First-principles data

When Cd5Sn3 (P4/mmm) (on the lattice of In5Sn3) is calculated with TM (remark: doubtful), the N(E) within ~0.2 eV of EF is 0.425 states/eV per atom.